{"formula": "the reaction N2O* → N2* + O* on Ru(0001) precovered with 1.3 dmbd per nm²", "case": "1.59 nm² cell, dmbd: 2,3-dimethylbutadiene", "xc": "rev-vdW-DF2", "stretched N-O bond length in the TS geometry (bond breaking) [angstrom]": 1.68, "magnitude of the TS imaginary frequency with the slab atoms held fixed [1/cm]": 434, "net charge on the adsorbate at the saddle point (Bader partitioning) [e]": -1.29, "ΔE_ZPE‡ for the forward reaction [eV]": -0.04}